Simulation summary

We ran RPBE//rev-vdW-DF2 on the reaction Si3H8* → SiH3SiH2* + SiH3* on Ru/Si-terminated CsCl-type RuSi(110) precovered with 7.2 Cl per nm² (0.97 nm² cell) (remark: the surface itself rearranges; the layer rearranges into a higher form than its reference, and a lower one may exist; it may split as it lands; only an estimate, as no saddle converged) and found that its barrier height from the adsorbed reactant to the transition state is 0.89 eV. When the reaction MoOCl4* → MoCl4* + O* on Mo(110) precovered with 10.7 CO per nm² (1.12 nm² cell) is calculated with RPBE//rev-vdW-DF2 (remark: a pose with a barely broken bond is lower; an adsorbed state may be short-lived; it may split as it lands; the layer rearranges into a higher form than its reference, and a lower one may exist; only an estimate, as no saddle converged; the reactant is unbound in this method, so this means little), the barrier height from the adsorbed reactant to the transition state is 2.50 eV. We ran optB88-vdW//rev-vdW-DF2 on the splitting of surface-bound WOCl4 into adsorbed WCl4 and one oxygen adatom on the silicon-terminated (112) face of tetragonal WSi2 precovered with 6.4 chlorine atoms per square nanometer (1.24 nm² cell) (remark: the same calculation in rev-vdW-DF2 missed its lab check on clean surfaces' barriers; the surface itself rearranges; the layer has a lower arrangement that the search missed; the saddle has no imaginary mode on a rigid slab; the layer rearranges into a higher form than its reference, and a lower one may exist; may include a further rebuilding of the surface; DFT didn't follow the whole path; the saddle is mainly another motion than the bond's breaking) and found that its barrier height from the adsorbed reactant to the transition state is 1.56 eV. We ran r²SCAN+rVV10//rev-vdW-DF2 on the surface reaction Ru(acac)3(ads) → Ru(acac)2(ads) + acac(ads) on Ru(10-15) at an initial Al coverage of 5.9 nm⁻² (1.69 nm² cell, acac: acetylacetonate) (remark: the same calculation in rev-vdW-DF2 missed its lab check on clean surfaces' barriers; a lower path, on which other bonds change too, may exist) and found that its barrier height from the adsorbed reactant to the transition state is 1.71 eV and its apparent activation energy relative to the gas-phase reactant is -1.57 eV. When CH3CH(CH3)OH* dissociation into CH3CH(CH3)O* + H* on the Rh(111) surface at an acac coverage of 1.9 nm⁻² (1.57 nm² cell, acac: acetylacetonate) is calculated with rev-vdW-DF2 (remark: this method missed its lab check on clean surfaces' barriers; the barrier may be too high, as the path starts above the reactants' lowest state), the barrier height from the adsorbed reactant to the transition state is 1.12 eV. When CF2* → CF* + F* on Ir(100) is calculated with r²SCAN+rVV10//rev-vdW-DF2 (remark: the same calculation in rev-vdW-DF2 missed its lab check), the barrier height from the adsorbed reactant to the transition state is 0.42 eV. When the reaction Hf(MeCp)2(NH)* → Hf(MeCp)2N* + H* on Hf/N-terminated HfN(100) is calculated with optB88-vdW//rev-vdW-DF2 (remark: the same calculation in rev-vdW-DF2 missed its lab check; an adsorbate's ring lies on the surface, and has nearly left its metal), the barrier height from the adsorbed reactant to the transition state is 1.76 eV. When the elementary step CH3CCHC(CH2)O* + * → CH2CCHC(CH2)O* + H* on NiAl(100) with Al termination is calculated with optB88-vdW//rev-vdW-DF2 (remark: the same calculation in rev-vdW-DF2 missed its lab check), the barrier height from the adsorbed reactant to the transition state is 0.70 eV. When the reaction Mo(CH3NCH2)* → Mo* + CH3NCH2* on Mo/Si-terminated tetragonal MoSi2(110) is calculated with RPBE//rev-vdW-DF2 (remark: the saddle has no imaginary mode on a rigid slab), the barrier height from the adsorbed reactant to the transition state is 0.82 eV. We ran RPBE//rev-vdW-DF2 on the reaction CH3CHC* → CH2CHC* + H* on Si/Ti-terminated C54-TiSi2(131) (axes a < b < c) and found that its barrier height from the adsorbed reactant to the transition state is 0.52 eV. When the reaction Ni(CH3C(O)CHC(CH2)O)* → Ni* + CH3C(O)CHC(CH2)O* on Ni/Si-terminated NiSi(010) (axes b < a < c) is calculated with optB88-vdW//rev-vdW-DF2 (remark: the same calculation in rev-vdW-DF2 missed its lab check), the barrier height from the adsorbed reactant to the transition state is 0.19 eV. When CH2C(CH2)NH(ads) → CH2C(CH2)N(ads) + H(ads) on Al/Cu-terminated η2-CuAl(001) in the b < c < a axis setting is calculated with optB88-vdW//rev-vdW-DF2 (remark: the same calculation in rev-vdW-DF2 missed its lab check), the barrier height from the adsorbed reactant to the transition state is 1.69 eV. We ran optB88-vdW//rev-vdW-DF2 on the reaction Ru(chd)(CO)3* → Ru(cyclo[CH2CHCHCHCHCH])(CO)3* + H* on Al-terminated RuAl(100) precovered with 1.2 chd per nm² (1.61 nm² cell, chd: 1,3-cyclohexadiene) (remark: the same calculation in rev-vdW-DF2 missed its lab check on clean surfaces' barriers) and found that its barrier height from the adsorbed reactant to the transition state is 1.19 eV. When the surface reaction CH3CC* → CH2CC* + H* over θ-CuAl2(101) (Al/Cu termination) is calculated with r²SCAN+rVV10//rev-vdW-DF2 (remark: the same calculation in rev-vdW-DF2 missed its lab check), the barrier height from the adsorbed reactant to the transition state is 1.21 eV. We ran RPBE//rev-vdW-DF2 on the reaction Rh(CH2CHCH2)(CO)2* → Rh(CH2CHCH2)(CO)* + CO* on Si-terminated MnP-type RhSi(011) (axes b < a < c) precovered with 3.8 CH2CHCH2 per nm² (1.58 nm² cell) (remark: the layer has a lower arrangement that the search missed; the layer rearranges into a higher form than its reference, and a lower one may exist; the reactant is unbound in this method, so this means little) and found that its barrier height from the adsorbed reactant to the transition state is 0.24 eV. When SiH2I2* dissociation into SiH2I* and I* on Si-terminated Mo3Si(110) with 14.8 preadsorbed F atoms per nm² (1.35 nm² cell) is calculated with r²SCAN+rVV10//rev-vdW-DF2 (remark: the same calculation in rev-vdW-DF2 missed its lab check on clean surfaces' barriers; the surface itself rearranges; the layer rearranges into a lower form than its reference; an adsorbed state may be short-lived; it may split as it lands; the layer has a lower arrangement that the search missed; counts from the reactant's rearranged layer; the top may be too high, as its layer is in a higher form than the reactant's; may include a further rebuilding of the surface; only an estimate, as no saddle converged), the barrier height from the adsorbed reactant to the transition state is 2.22 eV.